Simulation summary

## La2In3Al (space group Fmmm)
DFT-r2SCAN results
NN In–Al separation: 2.73 angstrom
NN La–In separation: 3.43 angstrom

## Li2ScPuSe4 (space group P2/m)
DFT-r2SCAN results
electron effective mass along the b axis: 7.6 m_0
effective electron mass at 3° to the c direction: 16 m_0

## NaTl3Ce2Se6 (space group C2/m)
r2SCAN+rVV10 results
electric field gradient V_zz at Na: 0.27 ×10²¹ V/m²
Na quadrupolar asymmetry parameter η_Q: 0.96
Na NQCC (absolute value): 0.673 MHz
highest NQR transition frequency for Na: 0.385 MHz

## Bi2MgSe4 (space group Fd-3m)
r2SCAN+rVV10 shifted to the HSE06 gap results
direct contribution to the absorption coefficient at 589 nm: 0.00 per μm
ideal solar conversion efficiency of a 0.5 micron thick PV cell without phonon-assisted absorption: 9.9 %

## K3CuAu2Cl9 (space group P-3m1)
r2SCAN+rVV10 results
NN Cu–Cl separation: 2.39 angstrom
NN Au–Cl separation: 2.50 angstrom
NN K–Cl separation: 3.43 angstrom

## Ba3SnP4 (space group Pnma)
r2SCAN+rVV10 results
G-modulus: 23.9 GPa
Young's modulus: 59.6 GPa
Poisson ratio: 0.25
D_calc: 4.63 g cm⁻³
bulk modulus −V(∂P/∂V): 38.8 GPa
universal anisotropic index: 0.19

## Nb3SeS3 (space group P6_3/m)
DFT-r2SCAN results
NN Nb–S separation: 2.47 angstrom
NN Nb–Se separation: 2.70 angstrom

## CaLa2Te4 (space group P2/m)
r2SCAN+SOC results
Δ_SO: 0.75 eV
spin-splitting energy ΔE (VB): 0.00 meV
valence-band linear Rashba/Dresselhaus spin-splitting coefficient: 0.00 eV Å
magnitude of the conduction-band spin splitting: 0.00 meV
spin-splitting coefficient α_CB: 0.00 eV Å

## C6H12CaN4O9S2 (space group P-1)
r2SCAN+rVV10 results
B/G: 2.58
longitudinal wave velocity: 4.90 km s⁻¹
transverse sound velocity: 2.48 km s⁻¹
average sound speed v_avg: 2.78 km s⁻¹
Debye temperature: 389 K
minimum lattice contribution to the thermal conductivity: 1.2 W/m-K

## Ag4InBi (space group F-43m)
DFT-r2SCAN results
occupation n_4d per Ag atom: 9.8
occupied Ag 4d band center relative to the Fermi level: -4.80 eV
occupation n_5s per In atom: 1.6
occupied In 5s band center relative to the Fermi level: -4.75 eV
occupation n_5p per In atom: 2.0
occupied In 5p band center relative to the Fermi level: -3.29 eV

## BaPuN2 (space group P6_3/mmc)
DFT-r2SCAN results
magnetic moment on the plutonium atom: 3.78 μB
magnetic moment on the nitrogen atom: -0.20 μB

## NiCoO3 (space group P-1)
r2SCAN+U results
m_e* at 7° from b: 2.8 m_0
effective electron mass at 17° to the [10−1] direction: 5.5 m_0
effective electron mass at 9° to the [111] direction: 12 m_0

## Y8Cu7MgO20 (space group P1)
DFT-r2SCAN results
enthalpy of formation: -2.58 eV atom⁻¹

## SbF3 (space group R-3)
r2SCAN+rVV10 results
hole eff. mass (ab plane): 2.5 m_0
m_h* (∥ c): 1.5 m_0

## Ca2CoIrO6 (space group P21/c)
r2SCAN+U results
mean atomic volume: 11.5 Å³ per atom

## TiPdCuGa (space group F-43m)
DFT-HSE06 results
calculated VBM–CBM gap: 0.00 eV